Computed values

## LuN (lutetium nitride), (001) film, approx. thickness 10 Å, Sc instead of the outermost Lu
DFT-PBE results
electron affinity: 3.6 eV

## polar orthorhombic hafnia(010) [Pca21, orthorhombic], 5.0 Å slab
DFT (r2SCAN) results
electron affinity: 3.5 eV
expt.: HfO2 (phase not stated): electron affinity 2.7 eV

## GaAl4Sb5 [Imm2], (100) surface, 8.7 Å film
LAK results
electron affinity: 3.9 eV

## cubic indium nitride(110), 10.6 Å slab
revPBE+D3(BJ) results
electron affinity: 4.6 eV
expt.: InN (P63mc): electron affinity 5.8 eV

## NaGeI3 [P21/m, monoclinic], sheet, layer count 2
PBE0@PBE results
electron affinity: 2.7 eV

## rutile (titanium dioxide), (001) surface, 7.4 Å slab
PW91 results
electron affinity: 4.3 eV
expt.: TiO2 (rutile, P42/mnm): electron affinity 3.9 eV (approximate)

## GaIn2P3(100) [I-4m2, tetragonal], 8.1 Å slab
RPBE results
electron affinity: 3.9 eV

## InGa3As4 [Cm], (010) surface, 10.2 Å film
DFT-PBEsol results
electron affinity: 4.0 eV